formula & system & method & remark & surface-dipole contribution to the work function change on coating (vacuum-level step, no band bending) [eV] \\
\hline
unpassivated (110) face of rutile-structured TiO2 & ordered monolayer of the phosphonic acid C11H25O3P (R-PO(OH)2 → RPO3H* + H*, R = undecyl, H* on a surface anion), packing density 2.61 molecules/nm², 1 per supercell & BEEF-vdW on rev-vdW-DF2 geometries & this kind of calculation missed its lab check; sensitive to the slab's thickness; such changes were mostly too negative & -1.04 \\